DFT results

1. NaSr2TcH6 (sodium strontium technetium hydride) [Fm-3m]: r²SCAN highest NQR line (H) 0.052 MHz